Computed values

Ba₃Sb₂O₈ (space group R3̄m)
functional: HSE06 hybrid DFT
n-type Fermi surface complexity factor N_v*K* from HSE06: 1
HSE06 electron effective mass along the lightest direction: 0.38 m₀
HSE06 conduction-band effective mass in the heavy-mass direction: 0.45 m₀
minimum same-k energy spacing from the lowest conduction band to the next near the conduction band minimum in HSE06: 1.06 eV
assured electron complexity factor (HSE06): 1
assured electron DOS mass m_de calculated with the HSE06 hybrid functional: 0.42 m₀

SnTi₂O₆ (space group P3̄1m)
functional: HSE06 hybrid DFT
n-type Fermi surface complexity factor N_v*K* from HSE06: 2
HSE06 electron effective mass along the lightest direction: 0.76 m₀
HSE06 conduction-band effective mass in the heavy-mass direction: 1.05 m₀
minimum same-k energy spacing from the lowest conduction band to the next near the conduction band minimum in HSE06: 1.11 eV
assured electron complexity factor (HSE06): 2
assured electron DOS mass m_de calculated with the HSE06 hybrid functional: 1.30 m₀